Simulation summary

Compound & Case & Method & Remark & Result \\
\hline
V_O defect in the interface region of SiO₂ on Si(001) & 0.2 Å from interface 2 into the Si, bonded to 2 Si atoms & DFT (r2SCAN) & one site in one model; one charge is only metastable; the same calculation in HSE06 missed its lab check & (+2/+1) charge transition level above the Si VBM -0.34 eV; (+2/0) charge transition level above the Si VBM -0.81 eV; (+1/0) charge transition level above the Si VBM -1.27 eV \\
N dangling bond (backed by two Si) near the interface of Si₃N₄ on Si(001) & distance from interface 1 into the amorphous Si₃N₄: 0.4 Å & DFT (r2SCAN) & one site in one model; one charge is only metastable; the defect moves or rebonds away from this site; the same calculation in HSE06 missed its lab check & (+1/0) charge transition level above the Si VBM -0.05 eV \\